First-principles data

Crystal & Space group & Case & Method & Result \\
\hline
Sc$_{2}$TeSe$_{2}$ & Immm & point defect Te$_{\mathrm{i}}$ & HSE06 hybrid DFT & transition level above valence band (0/-1) 1.33 eV; transition level below conduction band (0/-1) 0.01 eV \\
SrNb2V2O11 & Cm & - & r2SCAN meta-GGA & volume 14.8 Å³/atom \\